compound  space group  system  functional  remark  result
bulk SiGe (F-43m) in which 3.12% of the silicon sites are occupied by gallium (impurity density 7.3×10²⁰ cm⁻³)  -  long-range-ordered alloy, regularly spaced neutral dopants, constrained to the pristine r2SCAN cell  DFT-r2SCAN  the same calculation in HSE06 missed its lab check  relative spin-orbit correction to the hole conductivity mass (host bands held rigid, equal hole density) 8 %
dissociative attachment process e + SiFClBrI → Br⁻ + SiFClI in the gas phase  -  -  ωB97M-V//ωB97X-D3(BJ)  not checked against measurements  thermodynamic threshold (T = 0 K) 0.67 eV
V_O in an W(110)/a-SiO2/W(110) stack with 1.8 extra O atoms per nm²  -  distance to the outermost electrode plane 3.8 Å, interface 2, in am-SiO2, coordination 2 Si, sheet density 8.8×10¹³ cm⁻²  DFT-r2SCAN  one site in one model; includes a wider rearrangement of the stack; only its sign was checked against measurements  shift in electron barrier height (positive if the EWF increases) -0.01 eV
gas-phase dissociation BCl2(NEtMe)⁺ → BCl(NEtMe)⁺ + Cl  -  -  ωB97M-V//ωB97X-D3(BJ)  not checked against measurements  0 K dissociation energy 2.39 eV
a-TiO2 (4.1 OH/nm²)  -  reaction O-H* + TiCl4 → O-TiCl3* + HCl at a full inhibitor layer of bis(dimethylamino)dimethylsilane (bound by SiMe2(NMe2)2 + H* → SiC4H12N* + C2H7N; 2.0 per nm²), less one molecule per cell,, 1.46 nm² supercell  HSE06-D3(BJ)//r2SCAN+rVV10  not checked against measurements; one patch of a glass that a learned potential made  ETS − E(separated reactants) -0.75 eV; reaction barrier from the adsorbed state 0.50 eV; change in transition-state energy on inhibition, inhibited minus uninhibited, most favourable site on each surface 0.55 eV; adsorbed-product state energy with respect to the isolated reactants -1.28 eV; net reaction energy with reactants and products at infinite separation -0.77 eV
near-interface Ge_Ga in an a-SiO2/a-InGaZnO4 stack  -  z = 2.5 Å into amorphous InGaZnO4, with z = 0 at interface 1  DFT-HSE06  one site in one model; shallow levels aren't counted  thermodynamically stable charge state for all Fermi levels in the gap of amorphous InGaZnO4 1 e
In–Sb bond cleavage in InCl2(H2O)-SbH2 (a cluster model of InSb) by OH⁻ in aqueous solution  -  explicit solvation by 3 extra waters, 1 molar etchant, hydrolytic mechanism  PBE0-D3(BJ)/SMD//B3LYP-D4  this method missed its lab check; the change with temperature is unreliable; the metal has fewer neighbors than in many solids, so may react far more easily than its film; the metal may hold too few waters; ωB97M-V's barriers on metals are below measured ones  per-bond log10 TST rate (rate in s⁻¹) for 1 M etchant at T = 80 °C -6.1
otherwise H-terminated Si(110)  -  band of the bend of SiH bonded to Ge (mixed with the bend of H bonded to two Si; one mode per cell) at the reacting site after the step SiH2Cl* → SiH* + HCl(g) (at two bonded surface atoms (Ge-SiH2Cl and Ge-H)), cell area 1.3 nm²  rev-vdW-DF2  not checked against measurements; the product may have lower forms  IR band intensity per simulation cell (electric field along the surface normal) 2.2 km/mol
amorphous In-Ga-Zn oxide (In:Ga:Zn = 1:3:2)  -  O atom (neighbours Ga at 1.85 Å (which has 4 O), Ga at 1.86 Å (3 O), In at 2.15 Å (5 O); 3.1 Å from the defect) at an O vacancy holding one H (charge 0; as H on metal; the missing O was bonded to 3 Ga; nearest metals Ga at 1.7 Å, Ga at 2.0 Å, Ga at 2.1 Å, Ga at 3.4 Å and Ga at 3.6 Å)  HSE06 on r2SCAN geometries  not checked against measurements; a learned potential made the glass; this form is never the stable one in HSE06  ¹⁷O a_iso -62.0 MHz; ¹⁷O hyperfine tensor eigenvalue closest to zero -40.0 MHz; intermediate-magnitude ¹⁷O A-tensor principal component -40.0 MHz; principal ¹⁷O hyperfine coupling constant of largest magnitude -105 MHz
reaction Ir(CH2CHCHCH2)(Cp)* + O* → Ir(Cp)* + CH2CHCHCH2O* on Ir(211)  -  -  harmonic transition-state theory on RPBE//rev-vdW-DF2  the barrier may be far too high, as the path may not begin at the reactant's lowest pose; only an estimate, as no saddle converged  log10 of the forward rate constant in s⁻¹ at 200 °C, per site at unit coverages -5.8; log10 of the forward rate constant in s⁻¹ at 300 °C, per site at unit coverages -2.2; log10 of the forward rate constant in s⁻¹ at 400 °C, per site at unit coverages 0.3; log10 of the reverse reaction rate per site in s⁻¹ at unit coverages and 300 °C -14.7
amorphous SiO2 bearing 4.1 silicon-bound CH3 groups per square nanometer  -  O atom (bonded to C and Hf; one of 3 alike) of intact adsorbed Hf(OMe)4, adsorption density 0.69 nm⁻²  PBEsol ΔSCF on r2SCAN+rVV10 geometries  not checked against measurements; one small patch, and a learned potential made the glass  O 1s binding energy shift relative to O bonded to C and Hf in gas-phase Hf(OMe)4 -0.46 eV
dissociative electron ionisation of an isolated SCl2 molecule into SCl⁺, atomic chlorine and 2 outgoing electrons  -  -  B2GP-PLYP-D3(BJ)//ωB97X-D3(BJ)  not checked against measurements  thermodynamic threshold (T = 0 K) 11.98 eV
non-crystalline Zr2Al2O7  -  reaction Zr-O + HF → Zr-F + H-O of one molecule with one Zr-O bond, for one 2.03 Å bond chosen for a low-energy transition state, attacked Zr bonded to 7 O, leaving O bonded to 1 Al and 2 Zr at 104° and 129° to that bond  r2SCAN+rVV10  a learned potential made the glass; other bonds change too; the molecule falls apart with no barrier; the attacked bond doesn't fully break  ΔE_ZPE for the reaction (starting from the free gas and the empty glass) 0.11 eV
the aqueous cleavage of the Si-O bond of Si(OSiH3)2(OH)-OSiH3 (a cluster model of SiO2) by acetic acid  -  3 further explicit waters, etchant at 1 mol/L, associative path  PBE0-D3(BJ)/SMD//B3LYP-D4  this method missed its lab check; in ωB97M-V/SMD it lies below a neighboring minimum, so is no barrier from that side  ΔG‡(TS1) relative to separated reactants (Si–O formation + 2 H transfers, 25 °C) 70.0 kJ/mol; ΔG of TS2 vs. separated reactants (H transfer, 25 °C) 69.1 kJ/mol
β-Si3N4(0001) with 6.0 × 10¹⁴ cm⁻² OH and 6.0 × 10¹⁴ cm⁻² NH  -  reaction O-[C3H9Si]* + MoO2Cl2 → O-MoOCl2(O[C3H9Si])* at a full inhibitor layer of (dimethylamino)trimethylsilane (bound by SiMe3(NMe2) + H* → SiC3H9* + C2H7N; 2.0 per nm²), less one molecule per cell,, 1.50 nm² supercell  optB88-vdW//r2SCAN+rVV10  not checked against measurements; an unconfirmed saddle; the slab has a lower form  ETS − E(separated reactants) 1.79 eV; reaction barrier from the adsorbed state 2.56 eV
MoF4* → MoF3* + F* on the Si-terminated tetragonal MoSi2(112) surface  -  -  harmonic transition-state theory on r2SCAN+rVV10//rev-vdW-DF2  the same calculation in rev-vdW-DF2 missed its lab check on barriers; the saddle is mainly another motion than the bond's breaking  log10(kf/s⁻¹) at 200 °C 9.9; log10(kf/s⁻¹) at 300 °C 10.3; log10(kf/s⁻¹) at 400 °C 10.6; log10 of the reverse reaction rate per site in s⁻¹ at unit coverages and 300 °C 3.5
rutile magnesium fluoride  P42/mnm, no. 136  Cu interstitial  DFT-r2SCAN  -  net atomic charge of Cu from Bader analysis, defect charge state +3 1.74 e; net atomic charge of Cu from Bader analysis, defect charge state +2 1.36 e; net atomic charge of Cu from Bader analysis, defect charge state +1 0.73 e; net atomic charge of Cu from Bader analysis, defect charge state 0 0.14 e; net atomic charge of Cu from Bader analysis, defect charge state -1 -0.57 e
single Cu adatom on a pseudomorphic Pd monolayer on Cu(111)  -  -  RPBE  the same calculation in r2SCAN+rVV10 missed its lab check on metal adatoms; the adatom is metastable, as it's lower once it enters or rearranges the surface; the adatom is partly embedded, or the surface buckles under it; the added element's arrangement is assumed  energy change on adsorbing an isolated atom on the surface (negative if bound) -2.125 eV
gaseous HfBr(NMe2)  -  name: bromo(dimethylamido)hafnium  CCSD(T)//ωB97X-D3(BJ)  not checked against measurements; spin-contaminated  first VDE of the corresponding monoanion 0.89 eV
BN (boron nitride)  F-43m, no. 216  substitutional Al solute on the B site at a coherent (111) twin boundary, twinned by rotation, not reflection, net charge 0  PBEsol on r2SCAN geometries  not checked against measurements  E_seg at the site nearest the fault plane, negative for binding -0.107 eV; segregation energy at the lowest-energy site near the fault (negative = bound) -0.202 eV
oxidative addition PtCl2(CO)(g) + Si2H6(g) → Pt(SiH3)2Cl2(CO)(g)  -  -  r2SCAN-D4//ωB97X-D3(BJ)  the same calculation in ωB97M-V missed its lab check on activation energies  ΔH‡(298 K) relative to separated reactants on the singlet surface -77.4 kJ/mol
adsorbed MoO2Cl2 on Mo(110) with preadsorbed Cl at 8.0 atoms/nm²  -  surface cell area 1.12 nm²  RPBE//rev-vdW-DF2  a rough estimate, and no saddle; the path's top lies elsewhere  adlayer penetration energy, referenced to the gas-phase molecule 1.36 eV
the gas-phase reaction PH2Cl → PH2 + Cl  -  -  r2SCAN-D4//PBE0-D3(BJ)  -  BDE at 298 K 320.0 kJ/mol
a-Ta2O5 (4.7 OH/nm²)  -  full inhibitor layer of acetylacetone (enol) (bound by Hacac + OH* → C5H7O2* + H2O), 1.27 nm² surface unit cell, packing density 3.1 molecules/nm²  r2SCAN+rVV10  one patch of a glass that a learned potential made; the slab has a lower form  mean d_O-Ta at the adsorbate-surface interface 2.12 angstrom; mean qB of the largest adsorbed fragment of each molecule -0.67 e; inhibitor-induced change in the dipole moment of the cell, relative to the uninhibited surface, positive if its positive end points away from the surface 0.51 e Å
N on O's site in amorphous InGaZnO4 (cooled at 3 K/ps)  -  at an O site originally bonded to Ga at 1.82 Å, Zn at 1.91 Å, In at 2.07 Å  HSE06 (relaxed in HSE06)  a learned potential made the glass; not checked against measurements, and a related check on crystals missed; one site in one model  defect correlation energy U_eff 0.63 eV
reaction of [TaO(OH)3(H2O)2] with HCO3⁻ and H⁺ in water to give [Ta(HCO3)(OH)4(H2O)] and H2O  -  ligand, in any protonation state: carbonate  ωB97M-V/SMD//B3LYP-D4 with no outer waters and a literature proton hydration energy  not checked against measurements, and ωB97M-V/SMD's mean absolute error on binding constants is 8.1 log units  log_10 K (25 °C) 6.6; standard reaction Gibbs energy at 25 °C -38.0 kJ/mol
singly charged C4H5O5 anion in the aqueous phase  -  singlet, closed by a hydrogen bond from an acidic OH to another of its oxygens, protonated at alcohol O and carboxyl O; ligand, in any protonation state: L-malate  B3LYP-D4/C-PCM with 12 explicit outer waters  -  mean number of H-bonds donated by the solute to the outer waters 0.3; average number of solute–outer water hydrogen bonds with the solute as acceptor 6.7
gaseous YMe2(OH)  -  name: hydroxodimethylyttrium  ωB97M-V//ωB97X-D3(BJ)  -  contribution of carbon 2p atomic orbitals to the molecular orbital that loses an electron on vertical ionization 77 %; contribution of yttrium 4d atomic orbitals to the molecular orbital that loses an electron on vertical ionization 6 %; contribution of carbon 2s atomic orbitals to the molecular orbital that loses an electron on vertical ionization 6 %; rms radius of the hole orbital for vertical ionization 2.1 angstrom
the gas-phase reaction cyclo[CH(CH2CH3)CH2CH2CH2CH2CH2] → cyclo[C(CHCH3)CH2CH2CH2CH2CH2] + H2  -  -  optB88-vdW//PBE0-D3(BJ)  not checked against measurements  reaction enthalpy ΔrH at T = 298 K 99.1 kJ/mol
Ni(cyclo[CCHCHCHCH])Cp adsorbed on Ni-terminated δ-Ni2Si(100) (axes b < a < c)  -  -  r2SCAN+rVV10//rev-vdW-DF2  the same calculation in rev-vdW-DF2 missed its lab check  E_f [reference phases: Ni(s), CH4(g), H2(g)] 10.28 eV
gas-phase reaction GaMe2(dmp) → GaMe2 + dmp  -  dmp: 3-dimethylaminopropyl  ωB97M-V//PBE0-D3(BJ)  not checked against measurements  BDE at 298 K 376.7 kJ/mol; Gibbs free energy of reaction at 298 K and 1 bar 310 kJ/mol; Gibbs free energy of reaction at 500 K and 1 bar 265 kJ/mol; Gibbs free energy of reaction at 700 K and 1 bar 222 kJ/mol
wurtzite GaN co-doped with Zn (12.5% of cation sites) and Ti (12.5% of cation sites)  -  single-domain, fully relaxed Ga36Zn6Ti6N48 supercell, one special quasi-random structure  DFT-HSE06  not checked against measurements  e33 piezoelectric coefficient 0.90 C m⁻²; e31 piezoelectric coefficient -0.40 C m⁻²; e15 piezoelectric coefficient -0.21 C m⁻²; effective piezoelectric stress coefficient e31,f of a clamped film -0.69 C m⁻²